First-principles data

Crystal	Symmetry	Theory	Average volume per atom [Å3/atom]
Cu3SSe3Ta	R3m	DFT-PBE	23.1